Simulation summary

## single Zr adatom supported on a MoSe2 monolayer sheet
r2SCAN+rVV10 results
remark: this method missed its lab check on barriers; the adatom is metastable, as it's lower once it enters or rearranges the surface
hopping diffusion barrier in the easiest direction: 0.529 eV

## single Co adatom on Mo(110) with 0.25 ML Ge substituted into the top layer
PBEsol results
remark: not checked against measurements; the added element's arrangement is assumed
hopping diffusion barrier in the easiest direction: 0.648 eV
barrier for exchange with a surface atom: 0.346 eV

## a single Pb adatom on Ag(111)
PBEsol results
remark: the same calculation in r2SCAN+rVV10 missed its lab check on barriers
hopping diffusion barrier in the easiest direction: 0.059 eV

## B/Cu(100) (single adatom)
RPBE results
remark: the same calculation in r2SCAN+rVV10 missed its lab check on barriers; the search for paths was incomplete; a saddle lies slightly off the traced path
hopping diffusion barrier in the easiest direction: 0.492 eV

## isolated titanium adatom on the clean (0001) face of alpha-phase Al2O3
r2SCAN+rVV10 results
remark: this method missed its lab check on barriers
hopping diffusion barrier in the easiest direction: 0.995 eV

## a single V adatom on Pt(100)
PBEsol results
remark: the same calculation in r2SCAN+rVV10 missed its lab check on barriers; functionals disagree on its spin
hopping diffusion barrier in the easiest direction: 1.463 eV
barrier for exchange with a surface atom: 0.231 eV

## Ti/Ru(0001) (single adatom, 3% biaxial tensile strain)
RPBE results
remark: not checked against measurements
hopping diffusion barrier in the easiest direction: 0.351 eV

## isolated Sb adatom on H-terminated Si(100)-(2×1) (one H per dimer atom)
r2SCAN+rVV10 results
remark: this method missed its lab check on barriers; the search for paths was incomplete; a lower route may have been missed
hopping diffusion barrier in the easiest direction: 1.964 eV
hopping diffusion barrier in the second easiest direction: 1.993 eV

## single H adatom on clean MgO(100)
r2SCAN+rVV10 results
remark: this method missed its lab check on barriers
hopping diffusion barrier in the easiest direction: 0.322 eV

## single W adatom on monolayer h-BN under 3% of biaxial tension
HSE06//r2SCAN+rVV10 results
remark: the same calculation in r2SCAN+rVV10 missed its lab check on barriers; functionals disagree on its spin
hopping diffusion barrier in the easiest direction: 0.016 eV

## Al/Zr(0001) (single adatom)
r2SCAN+rVV10 results
remark: this method missed its lab check on barriers; the slab's magnetism may be an artefact
hopping diffusion barrier in the easiest direction: 0.157 eV

## isolated Ag(ads) on biaxially strained Ta(110) (ε = −1.5%, compressive)
r2SCAN+rVV10 results
remark: not checked against measurements
hopping diffusion barrier in the easiest direction: 0.273 eV